When the (110) surface of Sc-Mg-Al compound Sc16MgAl47 in I4/mmm is calculated with r²SCAN, the surface energy is 1.40 J/m2.

When the (701) surface of LaPt2Zn4 in P42/mnm is calculated with r²SCAN, the surface energy is 1.26 J/m2.